formula & symmetry & theory & absorption cross section per unit volume of a small sphere in water from 400 to 700 nm [μm²/μm³] & absorption cross section per unit volume of a small sphere in water from 700 to 1350 nm [μm²/μm³] \\
\hline
Y$_2$PdZn$_5$ & #63 & DFT (r2SCAN) & 26 & 3.2 \\